[PBEsol] Co₅Si₃ (cobalt silicide) in Cmmm: average volume per atom = 10 Å3/atom
[PBEsol] Ti-Mo compound Ti₄Mo in P2₁/m, (010) face, slab thickness = 8.7 Å: vacuum work function = 4.4 eV
[PBEsol] Ba-Ca-Sn compound BaCaSn, film, in (001) orientation,, t ≈ 10 Å, outermost Ba atoms replaced with Mg: ionisation energy = 3.2 eV
[WC] Sc₃Hf₅P₈ (scandium hafnium phosphide) in R-3m, Cl_P (next to 4 Hf and 2 Sc), x_Cl = 12.5%: density of states within about 0.4 eV of the Fermi energy = 0.330 states/eV per atom
[LDA] In₃GaAl₄P₈ (indium gallium aluminum phosphide) in P3m1, Ge_Al (site 2 of 4), on 1 of 12 sublattice sites (remark: doubtful): total magnetic moment per cell = 0.244 μB, maximum spin magnetic moment on a single atom = 0.027 μB
[PBEsol] Ca₅MgTeS₅ in Cm: formation energy from the elements = -1.9 eV/atom
[r²SCAN] HfPdCu in P4/mmm: cell parameter a = 3.363 Å, c lattice constant = 8.419 Å, mass density = 12.16 g/cm^3, average nearest-neighbor distance = 2.743 Å, smallest interatomic separation = 2.722 Å
[r²SCAN] Rh-Ni-Cu compound RhNiCu₂ in R-3m, (11-20) face, slab thickness = 6.4 Å: density of states within about 0.2 eV of the Fermi energy = 0.879 states/eV per atom, electron spin polarization in an energy window around E_F = -38.11 %, maximum spin magnetic moment on a single atom = 0.787 μB
[HSE06] (010)-oriented GaAl₂P₂Sb surface in Cm, slab thickness = 6.0 Å: calculated energy band gap = 0.9 eV
[r²SCAN] Zr-Cu-Ga compound Zr₅Cu₂Ga in I4/mmm: average volume per atom = 19 Å3/atom
[r²SCAN] Zr-Pd-Bi compound ZrPd₁₄Bi in P4/mmm, neutral Bi_Pd (site 2 of 5), 32-site supercell, all Δμ = 0 relative to the elemental phases: energy of formation = -0.8 eV
[SevenNet-0 (machine-learned potential)] CaCu₂As₂ (calcium copper arsenide) in P4/nmm (remark: without LO-TO splitting): highest optical phonon frequency at Γ = 232 cm^-1
[HSE06] Ba-Cd-Bi compound Ba₂CdBi₂ in Cmc2₁, neutral V_Cd, 30-site supercell, all Δμ = 0 relative to the elemental phases (remark: doubtful: it includes the strain energy of another functional's geometry): energy of formation = 2.1 eV
[HSE06] Au-Ag compound Au₈Ag₃, film, in (100) orientation,, parent-cubic {510} orientation, thickness of about 13 Å, with replacement of the outermost gold by copper: calculated energy band gap = 0.0 eV
[BEEF-vdW] NiAs-type AlAs in P63/mmc, Zn substituting for Al, 1 in 18: density of states within about 0.4 eV of the Fermi energy = 0.258 states/eV per atom
[BEEF-vdW] Pd-Al compound Pd₅Al₂ in C2/c: calculated energy band gap = 0.0 eV
[r²SCAN] LiC2HO2 in P-1, (110) surface, 8.9 Å film: conduction band minimum below the vacuum level = 3.5 eV
[HSE12] InScTl₂Se₄ (indium scandium thallium selenide) in P2/m: calculated energy band gap = 0.2 eV
[WC] beta-Al₂TiO₅, Sb_Ti, on 1 of 6 sublattice sites (remark: doubtful: it includes the strain energy of another functional's geometry): substitution energy E_sub = 7.7 eV
[HSE12s] Sc-Pb compound ScPb in Pnma: calculated energy band gap = 0.0 eV
[PBEsol] LiBaBiCl₆ (lithium barium bismuth chloride) in P312 (remark: doubtful): direction-averaged hole mass m_h (harmonic mean) = 2.643 mₑ
[r²SCAN] Ta-Nb-Fe-Ga compound Ta₂NbFe₈Ga in P3m1, neutral V_Ta (next to 12 Fe, 3 Ga and 1 Nb), 36-site supercell, all Δμ = 0 relative to the elemental phases (remark: doubtful: it includes the strain energy of another functional's geometry): energy of formation = 3.2 eV
[PET-OMat-S (machine-learned potential)] Zr-Ru-Co compound ZrRuCo₄ in F-43m: average volume per atom = 13 Å3/atom
[r²SCAN] Au3Zn8 in C2/m: density of states within about 0.4 eV of the Fermi energy = 0.205 states/eV per atom